Simulation summary

r2SCAN, without spin-orbit coupling, averaged at 300 K, over all directions predicts that Nd2Ge3O9 (P-1) has a ⟨mh*⟩ of 2.67 m0.